Formula & Space group & System & Theory & Remark & Highest phonon wavenumber at q = 0 (without LO–TO splitting) [cm⁻¹] \\
\hline
silver cadmium iodide & #111 & - & GFN1-xTB (tight binding) & without LO-TO splitting & 153 \\
AsBiLu$_{2}$O$_{8}$ & #5 & - & r2SCAN & without LO-TO splitting & 781 \\
CaCo$_{2}$Si$_{2}$ & #139 & - & r2SCAN & without LO-TO splitting & 403 \\
CuH$_{6}$IrK$_{2}$ & #164 & -0.5% isotropic strain within the (0001) plane & PBEsol & without LO-TO splitting & 1955 \\
AgCu$_{4}$Pt$_{4}$Ti & #47 & -4.5% biaxial (100) strain at constant perpendicular cell length & PBEsol & without LO-TO splitting & 312 \\
CdPt5As & P4/mmm & on the lattice of CdPt5P & PBEsol & without LO-TO splitting & 260 \\
AgAuCaCdMg & #20 & - & PET-OMAD-S (machine-learned potential) & without LO-TO splitting & 242 \\
AuBiTe$_{2}$ & #166 & - & PBEsol & without LO-TO splitting & 206 \\
cubic Laves phase Co$_{2}$Nb & - & +3% strain along [111], no Poisson relaxation & r2SCAN & without LO-TO splitting & 339 \\
Ag3VTe4 & P-43m & -1% biaxial strain in the (110) plane & HISS & without LO-TO splitting & 279 \\
ordered GaTe$_{0.75}$Se$_{0.25}$ & #6 & - & rVV10 & without LO-TO splitting & 267 \\
Co$_{4}$GaY & #216 & -3% strain along [001], no Poisson relaxation & PET-OMat-S (machine-learned potential) & without LO-TO splitting & 321 \\